Task: estimate the DFT (PBEsol) result for AgGaSeTe (Cc) (at 1.5 GPa).
Answer: average volume per atom 26.3 A^3/atom